crystal & case & theory & remark & result \\
\hline
free-standing ZrO₂ slab (parent phase: polar orthorhombic Pca21, orientation: (011), cation layers: 6) & polarization along c, per 38 Å² cell: 3 H₂O on each side, 1 H⁺ removed from the positive side and added to the negative side & HSE06 on r2SCAN+rVV10 geometries & not checked against measurements; the bare film is only metastable & reaction energy ΔE_rxn for H₂O uptake (per cell, bare-film reference, negative if downhill) -8.125 eV \\
free-standing Hf₀.₅Zr₀.₅O₂ slab (parent phase: polar orthorhombic Pca21, orientation: (011), cation layers: 8) & polar c axis, layer-by-layer Hf/Zr ordering, 3 adsorbed NH₃ per face per 37 Å² surface unit cell & r2SCAN+rVV10 & not checked against measurements; includes the effect of the field from its faces' net charge; the bare film is only metastable; it may have no barrier to the lower form; only metastable & integral adsorption energy per NH₃, starting from the uncovered film (negative for exothermic uptake) -1.144 eV \\
free-standing HfO₂ slab (parent phase: polar orthorhombic Pca21, orientation: (101), cation layers: 8) & polar axis [001], NH occupying surface O sites at a coverage of 3 per 36 Å² on each face & PBEsol on r2SCAN+rVV10 geometries & not checked against measurements; includes the effect of the field from its faces' net charge; the bare film is only metastable; it may have no barrier to the lower form; only metastable & energy per O-to-NH exchange on the clean film by reaction with NH₃ and loss of H₂O (products minus reactants) 0.830 eV \\